Simulation summary

| compound | space group | case | method | result |
|---|---|---|---|---|
| ZnHgTi2O6 | R3 | +2.4% uniaxial strain along [0001] | LDA | atomic volume 11.0 Å3/atom |
| tetragonal Sc3RhZn2 intermetallic | P4/mmm | - | PBEsol+DMFT | largest long-lived d-shell local moment in the paramagnetic state 0.076 μB; highest instantaneous on-site magnetic moment of the d electrons 1.187 μB; quasiparticle mass renormalization 1.019 |
| tetragonal strontium calcium bismuth oxide (Sr3Ca2Bi2O2) | P-4m2 | - | r2SCAN | atomic volume 27.1 Å3/atom |
| rhombohedral Zr3ON | R-3 | - | PBEsol | E_f -1.93 eV per atom |
| Cu2HgSnSSe3 | Cm | - | HISS+SOC | electron effective mass 0.10 m0 |
| HfTiS3Se | Cm | - | HSE06+D3(BJ) | calculated band gap Eg 0.53 eV |
| Rb2HfBr4I2 | C2/m | - | PBEsol | Debye temperature from elastic constants 81.95 K |
| tetragonal CaCuTeF | P4/nmm | +1.5% equibiaxial strain in (001), other strain components zero | SevenNet-0 (machine-learned potential) | lowest zone-center optical phonon frequency (negative if imaginary) -31.04 cm-1 |